HSE predicts that a Ca–Cl defect pair (Ca_{Ga}–Cl_{O}) in beta-gallium sesquioxide (charge +1, spin 1/2, on the O site with 3 Ga at a mean 1.91 Å and the Ga site with 6 O at a mean 2.00 Å, about C1 symmetry, nucleus: Ga with 6 O at 1.92 to 2.07 Å, 2.07 Å from the atom with the most spin) has an e²qQ/h for ⁶⁹Ga of 15.4 MHz, an EFG asymmetry parameter η of 0.79, a ∫(ρ↑ − ρ↓) dV over the atom's Voronoi cell of -0.006 electrons, a s contribution to the site's PAW-sphere spin magnetisation of -0.003 electrons and a p-orbital spin population in the atom's PAW sphere of -0.005 electrons.

PBEsol on HSE06 geometries predicts that F on N's site next to Mn on Ga's site in wurtzite GaN (space group P63mc) (charge +2, spin 2, about Cs symmetry, nucleus: Ga with 4 N at 1.93 to 1.95 Å, 3.25 Å from the atom with the most spin, mean of 2 alike) has an e²qQ/h for ⁶⁹Ga of -6.79 MHz and a ∫(ρ↑ − ρ↓) dV over the atom's Voronoi cell of 0.017 electrons.